First-principles data

Cs₂AuBi (space group P4₂/m, no. 84) by r²SCAN => total magnetic moment per atom 0.00 μB/atom
Au₂WTe₄ (space group I4̄2m, no. 121) by r2SCAN+rVV10 => total magnetic moment per atom 0.00 μB/atom
AlWO₅ (space group P4̄2₁m, no. 113) by r2SCAN+rVV10 => total magnetic moment per atom 0.00 μB/atom
La₂MnGa₁₀ (space group I4/mmm, no. 139) by r²SCAN (remark: the magnetic order is undecided) => total magnetic moment per atom 0.21 μB/atom
SrTa₃Au (space group Pmma, no. 51) by r²SCAN => total magnetic moment per atom 0.00 μB/atom
FeHgSn₂ (space group P3̄m1, no. 164) by r²SCAN (remark: the magnetic order is undecided) => total magnetic moment per atom 0.01 μB/atom
VCr2Cu (space group P4mm) by r²SCAN (remark: the magnetic order is undecided) => total magnetic moment per atom 0.00 μB/atom
Fe₆Ir₇Ga (space group R3̄, no. 148) by r²SCAN => total magnetic moment per atom 0.00 μB/atom
Cr₄Sb₂P₃ (space group Pmn2₁, no. 31) by r2SCAN+rVV10 => total magnetic moment per atom 0.34 μB/atom
RhZn₃As₃ (space group P2₁, no. 4) by r2SCAN+rVV10 => total magnetic moment per atom 0.00 μB/atom
LiLa3HfTiO9 (space group P1) by r²SCAN => total magnetic moment per atom 0.00 μB/atom
CaScSi₃O₈(OH) (space group P1̄, no. 2) by r²SCAN => total magnetic moment per atom 0.00 μB/atom
Na₂RuF₆ (space group P4₂/mnm, no. 136) by r²SCAN (remark: the magnetic order is undecided) => total magnetic moment per atom 0.00 μB/atom
Na₄Mn₂Sc₃RhO₁₀ (space group P3̄m1, no. 164) by r²SCAN (remark: the magnetic order is undecided) => total magnetic moment per atom 0.35 μB/atom
BaAu₂SiS₄ (space group I222, no. 23) by r²SCAN => total magnetic moment per atom 0.00 μB/atom
FeMoCl₆ (space group P6̄2m, no. 189) by r2SCAN+U+rVV10 => total magnetic moment per atom 0.00 μB/atom